Calculated properties

intermetallic CaSmGa$_2$Al$_2$ in Imm2 / r2SCAN / crystal density 5.20 g cm⁻³ / energy above the convex hull of competing phases 73 meV/atom / density of states at the Fermi level 0.52 per eV per atom
magnesium indium telluride in I$\bar{4}$ / r²SCAN+rVV10 / crystal density 5.14 g cm⁻³ / energy above the convex hull of competing phases -11 meV/atom / atomization energy per atom 3.03 eV per atom; vs observed: MgIn2Te4 (β-Cu2HgI4 type, I-42m): density = 5.39 g/cm³
barium gallium oxide (Ba$_3$Ga$_2$O$_6$) in Cmc2$_1$, no spin / r2SCAN / crystal density 5.83 g cm⁻³ / atomization energy per atom 5.21 eV per atom
TaNiPt2 in Pmmn / r2SCAN / crystal density 18.06 g cm⁻³ / energy above the convex hull of competing phases -46 meV/atom / atomization energy per atom 6.69 eV per atom / density of states at the Fermi level 0.47 per eV per atom
thallium copper tin telluride (Tl$_2$Cu$_2$SnTe$_4$) in Ibam / r²SCAN+rVV10 / crystal density 7.26 g cm⁻³ / energy above the convex hull of competing phases 54 meV/atom / atomization energy per atom 3.13 eV per atom / density of states at the Fermi level 0.23 per eV per atom
silver vanadium oxide (Ag$_2$V$_2$O$_7$) in C2/c / r²SCAN+U / crystal density 4.19 g cm⁻³ / energy above the convex hull of competing phases 38 meV/atom
scandium indium sulfide (ScInS$_3$) in Cmc2$_1$ / r²SCAN+rVV10 / crystal density 3.79 g cm⁻³ / energy above the convex hull of competing phases 82 meV/atom / atomization energy per atom 4.63 eV per atom
Rb2Tl2Br5 in Ima2 / r²SCAN+rVV10 / crystal density 4.44 g cm⁻³ / energy above the convex hull of competing phases 88 meV/atom / atomization energy per atom 2.80 eV per atom / density of states at the Fermi level 0.12 per eV per atom
ZrSi$_2$O$_6$ in C2/c / r2SCAN / crystal density 3.50 g cm⁻³ / energy above the convex hull of competing phases 58 meV/atom / atomization energy per atom 6.77 eV per atom
nickel manganese oxide (Ni$_2$Mn$_3$O$_8$) in C2/m / r²SCAN+U+rVV10 / crystal density 5.32 g cm⁻³ / energy above the convex hull of competing phases 37 meV/atom
CuBe2GaTe4 in I-42m / r²SCAN+rVV10 / crystal density 5.58 g cm⁻³ / energy above the convex hull of competing phases 18 meV/atom / atomization energy per atom 3.49 eV per atom
gallium tin oxide (Ga$_4$SnO$_8$) in C2/m / r2SCAN / crystal density 5.81 g cm⁻³ / energy above the convex hull of competing phases 10 meV/atom / atomization energy per atom 4.90 eV per atom
YMg3Ga2 in Immm / r2SCAN / crystal density 3.84 g cm⁻³ / energy above the convex hull of competing phases 41 meV/atom / atomization energy per atom 2.83 eV per atom / density of states at the Fermi level 0.38 per eV per atom
InAlN2 in P3m1 / r2SCAN / crystal density 5.46 g cm⁻³ / energy above the convex hull of competing phases 128 meV/atom / atomization energy per atom 4.63 eV per atom
zirconium tantalum carbide (ZrTa$_3$C$_4$) in I4/mmm / r2SCAN / crystal density 12.28 g cm⁻³ / energy above the convex hull of competing phases 15 meV/atom / density of states at the Fermi level 0.29 per eV per atom
Na$_2$BaSi$_2$O$_6$ in P2$_1$ / r2SCAN / crystal density 3.60 g cm⁻³ / energy above the convex hull of competing phases 8 meV/atom / atomization energy per atom 5.64 eV per atom
yttrium copper silicide (YCuSi$_2$) in C2/m / r2SCAN / crystal density 5.14 g cm⁻³ / energy above the convex hull of competing phases 50 meV/atom / atomization energy per atom 4.95 eV per atom / density of states at the Fermi level 0.14 per eV per atom
intermetallic MgAl in P4/mmm / r²SCAN+rVV10 / crystal density 2.27 g cm⁻³ / energy above the convex hull of competing phases 22 meV/atom / atomization energy per atom 2.77 eV per atom / density of states at the Fermi level 0.37 per eV per atom
Mg2Al2Se4S in P-3m1 / vdW-DF3-opt2 / crystal density 3.69 g cm⁻³ / energy above the convex hull of competing phases 34 meV/atom
Hg2SnGeAs4 in I-4 / r²SCAN+rVV10 / crystal density 6.98 g cm⁻³ / energy above the convex hull of competing phases 35 meV/atom / atomization energy per atom 2.66 eV per atom / density of states at the Fermi level 0.00 per eV per atom
BaCa2O3 in P-3m1 / r2SCAN / crystal density 4.58 g cm⁻³ / energy above the convex hull of competing phases 88 meV/atom / atomization energy per atom 5.43 eV per atom
Y4C5 in Pbam / r2SCAN / crystal density 4.77 g cm⁻³ / energy above the convex hull of competing phases 0 meV/atom / atomization energy per atom 6.53 eV per atom / density of states at the Fermi level 0.35 per eV per atom
intermetallic LaIr$_2$Zn$_4$ in P4$_2$/mnm / r2SCAN / crystal density 10.81 g cm⁻³ / energy above the convex hull of competing phases 32 meV/atom / atomization energy per atom 3.90 eV per atom / density of states at the Fermi level 0.33 per eV per atom
LaPd2Ga in Pnma / r2SCAN / crystal density 8.80 g cm⁻³ / energy above the convex hull of competing phases -24 meV/atom / atomization energy per atom 4.64 eV per atom / density of states at the Fermi level 0.46 per eV per atom
cubic perovskite rubidium magnesium trifluoride in Pm$\bar{3}$m / rev-vdW-DF2 / crystal density 4.06 g cm⁻³ / energy above the convex hull of competing phases -17 meV/atom
niobium selenide (Nb$_3$Se$_2$) in I4/mmm / r2SCAN / crystal density 7.15 g cm⁻³ / energy above the convex hull of competing phases 18 meV/atom / atomization energy per atom 5.59 eV per atom / density of states at the Fermi level 0.37 per eV per atom
erbium iron germanide ErFe₄Ge₂ in #58 / r2SCAN / crystal density 8.57 g cm⁻³ / energy above the convex hull of competing phases 34 meV/atom / density of states at the Fermi level 0.45 per eV per atom
intermetallic NiBe$_2$ in Fddd / r2SCAN / crystal density 5.00 g cm⁻³ / energy above the convex hull of competing phases 19 meV/atom / atomization energy per atom 4.42 eV per atom / density of states at the Fermi level 0.24 per eV per atom
BaSe$_2$S in P2$_1$ / r²SCAN+rVV10 / crystal density 5.07 g cm⁻³ / energy above the convex hull of competing phases 1 meV/atom / atomization energy per atom 3.96 eV per atom
Hf$_2$GeSb$_3$ in P$\bar{4}$m2 / r2SCAN / crystal density 9.89 g cm⁻³ / energy above the convex hull of competing phases 6 meV/atom / atomization energy per atom 4.55 eV per atom / density of states at the Fermi level 0.32 per eV per atom
BaCu4O4 in P4/nbm / r2SCAN / crystal density 5.68 g cm⁻³ / energy above the convex hull of competing phases 66 meV/atom / atomization energy per atom 4.33 eV per atom / density of states at the Fermi level 0.41 per eV per atom
NiAs-type NiBi in P63/mmc / r2SCAN / crystal density 11.56 g cm⁻³ / energy above the convex hull of competing phases 24 meV/atom / atomization energy per atom 3.44 eV per atom / density of states at the Fermi level 0.63 per eV per atom